According to B3LYP-D4/C-PCM with no outer waters, the aqueous [Cu(C6H4O2)2]³⁻ ion (roughly seesaw, singlet, ligand bound by 4 phenolic O; ligand, in any protonation state: catecholate) has a shortest bond length from Cu to the ligand's phenolic O of 1.942 Å and a longest bond length from Cu to the ligand's phenolic O of 2.419 Å.